* Zn2Ag2LaNa in Cm, #8, +0.8% [010] uniaxial strain: GGA-PBEsol density of electronic states g(E) within roughly 0.2 eV on either side of the Fermi level 0.603 states/eV per atom, strain-induced change in total energy 0.199 meV atom⁻¹, uniaxial stress (tension positive) 0.540 GPa